Computed values

When C on an interstitial site at the Shockley partial with a 90° angle between Burgers vector and dislocation line in cubic Si (Fd-3m) (Burgers vector 1/6⟨112⟩, line along ⟨110⟩, glide plane (111), core structure: glide set, with the double-period reconstruction, one defect per 15.4 Å of line) is calculated with r2SCAN meta-GGA (remark: this method missed its lab check), the binding energy to the dislocation (positive if they attract, charge 0) is 1.86 eV and the binding energy to the dislocation (positive if they attract, charge +1) is 1.77 eV.